First-principles data

NbSnS4 in C2/m, no. 12, 2D form, 1L by DFT (PBE) → electronic DOS in a window of about ±0.2 eV centered on the Fermi energy 0.455 states/eV per atom
TaNbAsP in Imm2, no. 44 by DFT (PBEsol) → electronic DOS in a window of about ±0.2 eV centered on the Fermi energy 0.170 states/eV per atom, mean carrier speed at the Fermi energy 3.390 10⁵ m/s
FeCoTe2 in Imm2, no. 44, (100) slab, 7.9 Å thick film by RPBE (remark: doubtful) → electronic DOS in a window of about ±0.2 eV centered on the Fermi energy 0.795 states/eV per atom, spin polarization P close to the Fermi level -11.77 %, largest local spin magnetic moment μ_spin 2.001 Bohr magnetons
hcp metallic lithium, (0001) slab, 7.6 Å thick film by RPBE → electronic DOS in a window of about ±0.2 eV centered on the Fermi energy 0.524 states/eV per atom
BeOs2Si, (110) film, about 8 Å thick (on the ordered crystal's own axes), with V for the outermost Be by DFT (PBE) → electronic DOS in a window of about ±0.2 eV centered on the Fermi energy 0.686 states/eV per atom
η2-AlCu, (010) slab, 6.0 Å thick film by DFT (r2SCAN) (remark: doubtful) → electronic DOS in a window of about ±0.2 eV centered on the Fermi energy 0.329 states/eV per atom
TaMo2 in Cmcm, no. 63, (001) slab, 9.0 Å thick film by DFT (PBEsol) (remark: doubtful) → electronic DOS in a window of about ±0.2 eV centered on the Fermi energy 0.767 states/eV per atom
Cu2Al5 in P-1, (010) surface, 5.7 Å film by DFT (PBE) → electronic DOS in a window of about ±0.2 eV centered on the Fermi energy 0.416 states/eV per atom
NiCuAl2 in P4/mmm, (110) surface, 4.1 Å film by WC → electronic DOS in a window of about ±0.2 eV centered on the Fermi energy 0.365 states/eV per atom
LaNiZn in P-62m, no. 189 by DFT (PBE) → electronic DOS in a window of about ±0.2 eV centered on the Fermi energy 0.724 states/eV per atom
Sr2MnO4, (001)-oriented film, ≈12 Å thick, Sr → Pb substitution at the outermost Sr sites by DFT (r2SCAN) → electronic DOS in a window of about ±0.2 eV centered on the Fermi energy 0.088 states/eV per atom, spin polarization P close to the Fermi level 85.11 %, largest local spin magnetic moment μ_spin 2.817 Bohr magnetons
Pb, (0001) film, about 15 Å thick, with Sn for the outermost Pb by DFT (r2SCAN) → electronic DOS in a window of about ±0.2 eV centered on the Fermi energy 0.628 states/eV per atom
Ru5Rh2 in C2/m, (100) surface, 8.8 Å film by DFT (r2SCAN) → electronic DOS in a window of about ±0.2 eV centered on the Fermi energy 1.213 states/eV per atom
Mo2CoS4 in C2/m, (001) surface, 5.4 Å film by DFT (PBE) → electronic DOS in a window of about ±0.2 eV centered on the Fermi energy 0.947 states/eV per atom
rock-salt hafnium mononitride in Fm-3m, no. 225, (001) slab, 4.5 Å thick film by PBE+rVV10L → electronic DOS in a window of about ±0.2 eV centered on the Fermi energy 0.479 states/eV per atom
Zr2TiN3 in P-3m1, no. 164, (10-10) slab, 10.9 Å thick film by DFT (PBEsol) → electronic DOS in a window of about ±0.2 eV centered on the Fermi energy 0.379 states/eV per atom
CsAgF3 in I4/mcm, no. 140, (100) slab, 6.3 Å thick film by WC → electronic DOS in a window of about ±0.2 eV centered on the Fermi energy 0.199 states/eV per atom
calcium pernitride in I4/mmm, no. 139, (100) slab, 5.4 Å thick film by DFT (PBEsol) → electronic DOS in a window of about ±0.2 eV centered on the Fermi energy 0.618 states/eV per atom
Co2NiSi6 in P-3m1, no. 164, (11-20) slab, 7.5 Å thick film by DFT (PBEsol) → electronic DOS in a window of about ±0.2 eV centered on the Fermi energy 0.521 states/eV per atom
LaRu2Si2 in I4/mmm, no. 139, (101) slab, 3.9 Å thick film by DFT (PBE) → electronic DOS in a window of about ±0.2 eV centered on the Fermi energy 0.699 states/eV per atom
NiCu4, (001)-oriented film, ~11 Å thick ({311} of the parent cubic lattice), outermost Cu replaced by Ag by BLYP → electronic DOS in a window of about ±0.2 eV centered on the Fermi energy 0.464 states/eV per atom
B2 AgCd, (110) slab, 11.7 Å thick film by r2SCAN+D3(BJ) → electronic DOS in a window of about ±0.2 eV centered on the Fermi energy 0.357 states/eV per atom
ReRu in R-3m, no. 166, (10-10) slab, 6.3 Å thick film by RPBE → electronic DOS in a window of about ±0.2 eV centered on the Fermi energy 1.010 states/eV per atom
NiSiAs in F-43m, no. 216, (110) slab, 3.9 Å thick film by DFT (LDA) → electronic DOS in a window of about ±0.2 eV centered on the Fermi energy 0.689 states/eV per atom